{"compound": "Sb2(AsO4)(PO4)", "space_group": "P-1", "method": "r²SCAN, averaged at 300 K", "average hole effective mass [m_0]": 1.15}